Calculations on the (110) surface of Zr3Au (P4/mmm) (11.3 Å film) with MS-B86bl yield a density of states N(E) averaged over approximately E<sub>F</sub> ± 0.2 eV of 1.166 states/eV per atom.